Simulation summary

## ReF5 (C2/c)
r²SCAN+rVV10 results
electron effective mass: 18.00 m_e

## RbScHBP₂O₉ (P1̄, #2)
r2SCAN results
electron effective mass: 33.00 m_e

## Zn₂SnSiAs₄ (I4̄2m, #121)
r2SCAN results
electron effective mass: 0.16 m_e

## Zn(HSeO₃)₂·4H₂O (C2/c, #15)
r²SCAN+rVV10 results
electron effective mass: 4.20 m_e

## Ca₃AlP₃ (P2₁/c, #14)
r2SCAN results
electron effective mass: 0.65 m_e

## Cu₂NpSb₂O₄Se₂ (C2/m, #12)
r2SCAN results
electron effective mass: 4.90 m_e

## Tl2Sr(SeO4)2 (R-3m)
r2SCAN results
electron effective mass: 0.66 m_e

## CaRh₂O₆ (P3̄1m, #162)
r2SCAN results
electron effective mass: 3.20 m_e

## SrCaZnSbAs (Cmc2₁, #36)
r²SCAN+rVV10 results
electron effective mass: 0.33 m_e

## C₄H₂N₂NiO₅S (P2₁, #4)
r²SCAN+rVV10 results
electron effective mass: 15.00 m_e

## GaSeF (Pnnm, #58)
r²SCAN+rVV10 results
electron effective mass: 0.29 m_e

## magnesium hexafluorogermanate (Fm3̄m, #225)
r2SCAN results
electron effective mass: 0.61 m_e

## Li₄MnH₆ (Im3̄m, #229)
r2SCAN results
electron effective mass: 7.10 m_e

## Rb₂Nb₂P₂S₁₁ (P2₁/m, #11)
r²SCAN+rVV10 results
electron effective mass: 3.30 m_e

## C₅H₅N₃O (P2₁/c, #14)
r²SCAN+rVV10 results
electron effective mass: 1.50 m_e

## TlWSbO₆ (Ima2, #46)
r2SCAN results
electron effective mass: 2.30 m_e